1. Zn4Pd4La3 in C2/m, Ge replacing Zn (GeZn), substituted fraction x = 1/12: r2SCAN+D3(BJ)-ATM density of states within about 0.4 eV of the Fermi level 0.513 states/eV per atom
2. W7TaAs8 in Cm: r²SCAN density of states within about 0.4 eV of the Fermi level 0.441 states/eV per atom, energy of mixing from WAs and TaAs in the Pnma structure -4.459 meV/atom
3. Pd9Ta2Mg in P4/mmm, neutral N interstitial (N_i), 24 atoms per supercell: HSE12s density of states within about 0.4 eV of the Fermi level 0.229 states/eV per atom
4. K2V2H3FCl4 in Fmmm: GGA-PBEsol density of states within about 0.4 eV of the Fermi level 0.480 states/eV per atom, spin polarisation near the Fermi level 100 %, largest spin moment on one atom 1.361 μB, energy of mixing from KVF2Cl2 and KVH2Cl2 in the P4/mmm structure 3.795 meV/atom
5. Ni2Rh3Hf3B in P-62m, neutral Ni on the Hf site (NiHf), 27 atoms per supercell: GGA-PBEsol density of states within about 0.4 eV of the Fermi level 0.510 states/eV per atom
6. Al4TaHf in F-43m, neutral Al on the Ta site (AlTa), 24 atoms per supercell: r²SCAN density of states within about 0.4 eV of the Fermi level 0.425 states/eV per atom
7. YLaP2 in P4/mmm: HSE density of states within about 0.4 eV of the Fermi level 0.054 states/eV per atom
8. Cu2Rh4Sc2B in I4/mmm, Ga replacing B (GaB), substituted fraction x = 1/4: r2SCAN+rVV10 density of states within about 0.4 eV of the Fermi level 0.352 states/eV per atom
9. delta-Al3Pd2, Nb replacing Pd (NbPd), substituted fraction x = 1/18: r²SCAN density of states within about 0.4 eV of the Fermi level 0.306 states/eV per atom
10. BaSbAs in P3m1, Ni substituting for As, 1 in 9: optB88-vdW density of states within about 0.4 eV of the Fermi level 0.437 states/eV per atom
11. Si6CGe5 in Pm: r²SCAN density of states within about 0.4 eV of the Fermi level 0.060 states/eV per atom
12. Al7Nb6 in R-3m, Hg replacing Al (HgAl) (6-fold site), substituted fraction x = 1/28: HSE03 density of states within about 0.4 eV of the Fermi level 0.498 states/eV per atom
13. Sn2Cu2AgNi3 in P-4m2, Au replacing Ag (AuAg), substituted fraction x = 1/4: r²SCAN density of states within about 0.4 eV of the Fermi level 0.497 states/eV per atom
14. Al3TiSc4 in P4/mmm, neutral Ti on the Al site (TiAl) (site 1 of 3), 32 atoms per supercell: HSEsol density of states within about 0.4 eV of the Fermi level 0.447 states/eV per atom, spin polarisation near the Fermi level -17.88 %, net spin moment of the cell 15.15 μB, largest spin moment on one atom 2.014 μB
15. Cu4Sc3Y in P4/mmm, Zr replacing Sc (ZrSc) (site 3 of 3), substituted fraction x = 1/12: r2SCAN+SOC (remark: doubtful: the average over energy may be far from the value at the Fermi level itself, and can even change the other way) density of states within about 0.4 eV of the Fermi level 0.706 states/eV per atom
16. BaCuSn in P63/mmc, Ni substituting for Cu, 1 in 8: r²SCAN density of states within about 0.4 eV of the Fermi level 0.714 states/eV per atom